First-principles data

SiF(OH)$_{3}$(g) dissociating to SiF(OH)$_{2}$(g) and OH(g) was studied in CCSD(T)//ωB97X-D3(BJ) (remark: not checked against measurements), where its bond dissociation energy at 0 K equals 5.94 eV.